DFT results

Calculations on NaBiSO in I4_1md with MACE-MPA-0 (machine-learned potential) yield an atomic volume of 19.5 Å^3/atom.